{"compound": "SbSc2Te", "space_group": "P4/mmm", "method": "r²SCAN", "compression modulus [GPa]": 69}
{"compound": "Al2CS", "space_group": "P-4m2", "method": "LDA", "θD from the mean sound velocity [K]": 678.0}
{"compound": "Se4Sn2Te2Zr", "space_group": "P3m1", "method": "r2SCAN+D3(BJ)", "lowest zone-centre optic mode frequency (negative when imaginary) [cm^-1]": 16.44}
{"compound": "Nb2AsP", "space_group": "Pc", "system": "+5.4% shear strain between [100] and [010]", "method": "LDA", "calculated energy gap [eV]": 0.00}
{"compound": "Be4CdSSe4", "space_group": "Imm2", "method": "r²SCAN", "remark": "doubtful", "me* [m_e]": 0.38}
{"compound": "Mn3Mo", "space_group": "Immm", "method": "PBEsol", "total magnetic moment per atom [μB/atom]": 0.81}
{"compound": "BiSb3Sc4Se4", "space_group": "I4mm", "method": "r2SCAN+SOC", "volume per atom [A^3/atom]": 24.7}
{"compound": "AgF6Na", "space_group": "R-3m", "system": "under 1.5 GPa", "method": "PBEsol", "remark": "without LO-TO splitting", "highest-frequency Γ mode without LO–TO splitting [cm^-1]": 618}
{"compound": "Cd2Pt", "space_group": "Fm-3m", "method": "r²SCAN", "volume per atom [A^3/atom]": 21.6}
{"compound": "Ba3GeO3S2", "space_group": "R3m", "method": "PBEsol", "relative permittivity εr (electronic contribution, averaged over directions)": 4.367, "isotropically averaged refractive index n(λ → ∞)": 2.090, "birefringence (ne − no)": 0.169}
{"compound": "MgZnO2", "space_group": "P4/nmm", "system": "at 3 GPa", "method": "HSE06+BSE", "n at 589 nm including e–h interaction": 1.990}
{"compound": "Au2InNi", "space_group": "I-4m2", "method": "SevenNet-0 (machine-learned potential)", "C44 [GPa]": 2.38, "Poisson's ratio (Voigt–Reuss–Hill average)": 0.486}
{"compound": "Ca4PSn", "space_group": "P4/mmm", "method": "PBEsol", "volume per atom [A^3/atom]": 30.0}
{"compound": "CdMg2Te4Zn", "space_group": "I-4", "method": "r2SCAN+D4", "direction-averaged hole mass mh (harmonic mean) [m_e]": 0.348}
{"compound": "AlGa5P2Sb4", "space_group": "P3m1", "method": "HSE06", "volume per atom [A^3/atom]": 26.1}
{"compound": "CuP2Si", "space_group": "I-42d", "method": "PBEsol+SOC", "N(E) within ~0.2 eV of EF [states/eV per atom]": 0.544}